Calculated properties

Formula & Space group & Case & Theory & Work function φ [eV] \\
\hline
Ir4Ni & I4/m & (100) surface, 14.9 Å film & DFT-PBEsol & 5.10 \\
(100) intermetallic Pt2Pd8Bi surface & C2/m & 20.7 Å thick film & DFT-r2SCAN & 5.13 \\
tantalum molybdenum nitride (TaMoN) & Cm & (010) face, 4.4 Å thick film & MVS & 3.61 \\
intermetallic ScPdIn2 & - & slab cut parallel to the (001) plane, slab thickness of about 11 Å, indexed in the ordered cell, In atoms nearest the surface replaced with Mg & optB88-vdW & 2.90 \\
(10-10) ReB2-type RuB2 surface & - & 10.0 Å thick film & DFT-PBEsol & 5.06 \\
palladium phosphide (Pd2P) & Cmc21 & (010) face, 8.3 Å thick film & BEEF-vdW & 5.29 \\
(110) intermetallic LaYAu4 surface & P4/mmm & 10.6 Å thick film & mTASK & 2.46 \\
scandium hafnium titanium antimonide (ScHfTi2Sb2) & I4mm & (100) face, 9.9 Å thick film & DFT-PBEsol & 3.82 \\
(10-11) intermetallic TiAl surface & R-3m & 10.0 Å thick film & DFT-HSE06 & 4.24 \\
MgGa2SiAs4 & I-42m & (100) surface, 8.7 Å film & DFT-HSE06 & 4.07 \\
yttrium gold silicide (Y2AuSi2) & P4/mbm & (100) face, 6.8 Å thick film & DFT-HSE06 & 3.15 \\
(11-20) La4N2O surface & R-3m & 5.4 Å thick film & vdW-DF-cx & 1.18 \\
(100) intermetallic Pd7In surface & I4/mmm & 7.8 Å thick film & DFT-HSE06 & 4.95 \\
(11-20) intermetallic TiZnGa surface & P-6m2 & 16.7 Å thick film & DFT-PBEsol & 4.65 \\
α′-Ag3In & Pm-3m & (111) surface, 4.8 Å film & DFT-r2SCAN & 4.32 \\
titanium molybdenum nitride (Ti2Mo2N3) & I4/mmm & (100) face, 8.4 Å thick film & DFT-r2SCAN & 3.30 \\
(101) intermetallic Zr4PtGa surface & P4/mcc & 8.4 Å thick film & DFT-PBEsol & 3.77 \\
sodium zirconium sulfide (NaZrS2) & R-3m & (11-20) face, 9.1 Å thick film & optB88-vdW & 3.36 \\
(010) intermetallic In6Ga2Bi surface & C2/m & 4.7 Å thick film & DFT-r2SCAN & 3.91 \\
(10-11) intermetallic Co2ZnSn4 surface & R-3m & 10.8 Å thick film & DFT-PBEsol & 4.39 \\
(110) intermetallic RuPt surface & P4/mmm & 7.6 Å thick film & vdW-DF-cx & 5.56 \\
(110) intermetallic Ti2MoNi surface & P4/mmm & 4.4 Å thick film & DFT (LDA) & 4.53 \\
silver sulfide (AgS2) & Fmmm & ultrathin sheet, 3 layers thick & r2SCAN+D3(BJ) & 5.49 \\
(110) CaAg2TeSe4 surface & Imma & 11.3 Å thick film & DFT-PBEsol & 4.80 \\